| crystal | symmetry | case | functional | remark | result | experiment |
|---|---|---|---|---|---|---|
| LuBiO$_3$ (lutetium bismuth oxide) | R3c, No. 161 | - | DFT-r2SCAN | - | maximum directional lattice thermal conductivity at 300 K from the Boltzmann transport equation with r2SCAN 3.49 W/m-K | - |
| MgZn$_3$S$_4$ (magnesium zinc sulfide) | P$\bar{4}$3m, No. 215 | - | r2SCAN+rVV10 | - | maximum directional lattice thermal conductivity at 300 K from the Boltzmann transport equation with r2SCAN 20.88 W/m-K | - |
| wurtzite GaP | P63mc | temperature: 300, grain: 1 | DFT-r2SCAN | - | maximum directional lattice thermal conductivity at 300 K from the Boltzmann transport equation with r2SCAN 111.39 W/m-K; isotopically pure average lattice thermal conductivity at 300 K (r2SCAN, BTE) 120.03 W/m-K; proportion of heat-carrying phonon scattering due to four-phonon interactions in an r2SCAN BTE calculation at 300 K 18.9 %; phonon mean free path at 50% cumulative lattice thermal conductivity at 300 K (BTE, r2SCAN) 1080.8 nm; lattice thermal conductivity κ$_a$ at 300 K from r2SCAN BTE calculations 111.39 W/m-K; BTE-calculated b-direction phonon thermal conductivity κ$_{ph}$ at 300 K in r2SCAN 111.39 W/m-K | GaP (F-43m): thermal conductivity 80 W/(m K) |
| intermetallic SrCaSn | Pnma, No. 62 | - | r2SCAN+rVV10 | - | maximum directional lattice thermal conductivity at 300 K from the Boltzmann transport equation with r2SCAN 2.44 W/m-K | - |
| PbHg$_2$O$_4$ (lead mercury oxide) | Pbam, No. 55 | temperature: 300 | DFT-r2SCAN | without scattering by electrons | maximum directional lattice thermal conductivity at 300 K from the Boltzmann transport equation with r2SCAN 2.73 W/m-K; isotopically pure average lattice thermal conductivity at 300 K (r2SCAN, BTE) 1.96 W/m-K; lattice thermal conductivity κ$_a$ at 300 K from r2SCAN BTE calculations 1.56 W/m-K; BTE-calculated b-direction phonon thermal conductivity κ$_{ph}$ at 300 K in r2SCAN 1.58 W/m-K; c-axis phonon thermal conductivity κ$_{ph}$ at T = 300 K (Boltzmann transport equation, r²SCAN meta-GGA) 2.73 W/m-K | - |
| Cd2SnSiN4 | Pmn21 | - | DFT-r2SCAN | - | maximum directional lattice thermal conductivity at 300 K from the Boltzmann transport equation with r2SCAN 23.60 W/m-K | - |
| LiGaGeO4 | Imma | - | DFT-r2SCAN | - | maximum directional lattice thermal conductivity at 300 K from the Boltzmann transport equation with r2SCAN 21.22 W/m-K | - |
| TlYSe$_2$ (thallium yttrium selenide) | R$\bar{3}$m, No. 166 | - | r2SCAN+rVV10 | - | maximum directional lattice thermal conductivity at 300 K from the Boltzmann transport equation with r2SCAN 1.98 W/m-K | - |